DFT results

compound & system & theory & remark & BDE at 0 K [eV] \\
\hline
gas-phase dissociation PH(OMe) → PH + OCH3 & - & r²SCAN-D4//ωB97X-D3(BJ) & not checked against measurements & 3.15 \\
dissociation of TiCl$_{2}$Br into TiClBr and Cl in the gas phase & - & ωB97M-V//ωB97X-D3(BJ) & not checked against measurements & 4.35 \\
gas-phase dissociation tBuBr → tBu + Br & parent molecule: tert-butyl bromide & r²SCAN-D4//ωB97X-D3(BJ) & not checked against measurements & 2.77 \\
dissociation of CoCl(CO) into Co(CO) and Cl in the gas phase & - & ωB97M-V//ωB97X-D3(BJ) & not checked against measurements; spin-contaminated & 4.72 \\
the gas-phase dissociation Nb(NtBu)H → NbH + NtBu & - & B2GP-PLYP-D3(BJ)//ωB97X-D3(BJ) & not checked against measurements & 5.74 \\
gas-phase dissociation Ni(CO)(CNMe) → Ni(CNMe) + CO & CNMe: methyl isocyanide & CCSD(T)//ωB97X-D3(BJ) & not checked against measurements; some of this molecule's thresholds have a large triples correction & 2.16 \\
gas-phase dissociation GeMe3(StBu) → GeMe2(StBu) + CH3 & - & r²SCAN-D4//ωB97X-D3(BJ) & not checked against measurements & 2.99 \\
dissociation of SbFCl$_{2}$ into SbFCl and Cl in the gas phase & - & ωB97M-V//ωB97X-D3(BJ) & not checked against measurements & 3.47 \\
loss of NH from HN$_{3}$ to give N$_{2}$ in the gas phase & parent molecule: hydrazoic acid & PBE0-D3(BJ)//ωB97X-D3(BJ) & not checked against measurements & 1.00 \\
the gas-phase dissociation TiCl(OH)2 → Ti(OH)2 + Cl & - & r²SCAN-D4//ωB97X-D3(BJ) & not checked against measurements & 4.97 \\
gas-phase dissociation SH(NEtMe) → S(NEtMe) + H & - & r²SCAN-D4//ωB97X-D3(BJ) & not checked against measurements & 2.77 \\
the gas-phase dissociation SiH2(NHtBu) → SiH(NHtBu) + H & - & B2GP-PLYP-D3(BJ)//ωB97X-D3(BJ) & not checked against measurements & 2.13 \\
gas-phase dissociation Ni(CO)3(PMe3) → Ni(CO)3 + PMe3 & - & r²SCAN-D4//ωB97X-D3(BJ) & not checked against measurements & 1.65 \\
gas-phase dissociation GaMe3(OH2) → GaMe3 + H2O & - & B2GP-PLYP-D3(BJ)//ωB97X-D3(BJ) & not checked against measurements & 0.38 \\
dissociation of gaseous Cu(O$_{2}$CH) into Cu and O$_{2}$CH & - & B2GP-PLYP-D3(BJ)//ωB97X-D3(BJ) & not checked against measurements & 3.70 \\
gas-phase dissociation SbH2(SiMe3) → SbH(SiMe3) + H & - & PBE0-D3(BJ)//ωB97X-D3(BJ) & not checked against measurements & 2.70 \\
gas-phase dissociation ReO2(NMe2) → ReO(NMe2) + O & - & ωB97M-V//ωB97X-D3(BJ) & not checked against measurements & 7.11 \\
gas-phase dissociation Ru(CO)4(thf) → Ru(CO)3(thf) + CO & thf: tetrahydrofuran & r²SCAN-D4//ωB97X-D3(BJ) & not checked against measurements & 1.26 \\
gas-phase dissociation i-C3F7 → C3F6 + F & parent molecule: heptafluoroisopropyl radical & B2GP-PLYP-D3(BJ)//ωB97X-D3(BJ) & not checked against measurements & 2.78 \\
gas-phase dissociation InMe(OiPr) → InMe + OiPr & - & ωB97M-V//ωB97X-D3(BJ) & not checked against measurements & 1.89 \\
gas-phase dissociation Ru(cod)(CO)2 → Ru(cod)(CO) + CO & cod: 1,5-cyclooctadiene & r²SCAN-D4//ωB97X-D3(BJ) & not checked against measurements & 2.03 \\
dissociation of CaI$_{2}$ into CaI and I in the gas phase & - & CCSD(T)//ωB97X-D3(BJ) & not checked against measurements & 3.65 \\
gas-phase dissociation SiF(OMe) → SiF + OCH3 & - & CCSD(T)//ωB97X-D3(BJ) & not checked against measurements & 5.02 \\
gas-phase dissociation Cu(acac)(OH2) → Cu(acac) + H2O & acac: acetylacetonato & ωB97M-V//ωB97X-D3(BJ) & not checked against measurements & 0.67 \\